DFT results

According to DFT-HSE06, RbAu3Te2 in P-3m1, #164 has an elastic tensor component C13 of 7.48 GPa, an elastic tensor component C33 of 8.62 GPa, an elastic tensor component C44 of 7.82 GPa, an isotropic Poisson ratio (VRH) of 0.319, a longitudinal sound speed in the polycrystalline material of 1.361 km s⁻¹ and a polycrystalline shear wave velocity of 0.702 km s⁻¹.
According to DFT-HSE06, EuRhSi in P4/nmm, #129 (remark: doubtful: it relaxed to a cell whose proportions differ from the given one's by over 8%) has an elastic tensor component C13 of 19.50 GPa, an elastic tensor component C33 of 22.26 GPa, an elastic tensor component C44 of 28.65 GPa, a largest local magnetic moment (spin contribution) of 7.051 μB, an isotropic Poisson ratio (VRH) of 0.155 and a longitudinal sound speed in the polycrystalline material of 3.556 km s⁻¹.
At the DFT-PBEsol level, TaRh2Zn in I4/mmm, #139 shows an elastic tensor component C13 of 215.2 GPa, an elastic tensor component C33 of 327.3 GPa, an elastic tensor component C44 of 119.6 GPa, an isotropic Poisson ratio (VRH) of 0.334, a longitudinal sound speed in the polycrystalline material of 5.262 km s⁻¹ and a polycrystalline shear wave velocity of 2.628 km s⁻¹.
At the BEEF-vdW level, LiIrSe2 in R-3m, #166 shows an elastic tensor component C13 of 33.79 GPa, an elastic tensor component C33 of 59.79 GPa, an elastic tensor component C44 of 14.26 GPa, an isotropic Poisson ratio (VRH) of 0.313, a longitudinal sound speed in the polycrystalline material of 3.438 km s⁻¹ and a polycrystalline shear wave velocity of 1.795 km s⁻¹.